1. Rh3Zn2Al [Cmmm], neutral Zn vacancy (site 3 of 3), 36-atom cell, from the pure elements: DFT-PBEsol formation energy E$_f$ 2.9 eV
2. AlSCl, neutral Cl-on-S antisite in a sheet, 36-atom cell, from the pure elements: DFT-PBEsol formation energy E$_f$ 2.1 eV
3. monoclinic NbW$_3$S$_3$Se$_5$ [Pm, monoclinic], $\mathrm{V_{S}}^{0}$ (site 2 of 3), 24 atoms per supercell, pure elements as reference: rVV10 formation energy E$_f$ 3.5 eV
4. HfZrNb2N4 [P-6m2], neutral N vacancy (next to 3 Nb and 3 Zr), 32-atom cell, from the pure elements: DFT-PBEsol formation energy E$_f$ 3.2 eV
5. cubic ZnPo (zinc polonide) [F$\bar{4}$3m, cubic], $\mathrm{Po_{Zn}}^{0}$, 32-atom simulation cell, Po-rich chemical potentials: r2SCAN+D3(BJ)-ATM formation energy E$_f$ 2.6 eV
6. Li2MnI5 [Cm], neutral I vacancy (site 1 of 4), 32-atom cell, from the pure elements: DFT-PBEsol formation energy E$_f$ 0.9 eV
7. trigonal HfZrTaS$_6$ [P312, trigonal], $\mathrm{Hf_{i}}^{0}$, 27 atoms per supercell, pure elements as reference: r2SCAN+D3(BJ) formation energy E$_f$ -2.1 eV
8. monoclinic Pd$_3$Te$_4$ [C2/m, monoclinic], $\mathrm{V_{Te}}^{0}$ (4-fold site), 28-atom simulation cell, Pd-rich chemical potentials: DFT (r2SCAN) formation energy E$_f$ 0.4 eV